Calculated properties

[r²SCAN+rVV10] CuCl(110), reaction Cu(NH3)2* + Cl* → Cu vacancy + CuCl(NH3)2(g) at a top Cu atom (originally bonded to 3 Cl), 1.60 nm² cell (remark: not checked against measurements; a state is an ion pair, not a neutral adsorbed molecule; the whole slab distorted, so it may not be the real surface): desorption energy of the volatile etch product = 2.55 eV